bare bixbyite Y2O3(111), reaction YCl3(PMe3)2* + 3 H* (on O) → Y vacancy holding 3 H + YCl3(PMe3)2(g) at a top Y atom (originally bonded to 5 O), 1.94 nm² cell / rev-vdW-DF2//r2SCAN+rVV10 (remark: not checked against measurements; a state may be metastable) / E$_{des}$ of the etch product: 5.47 eV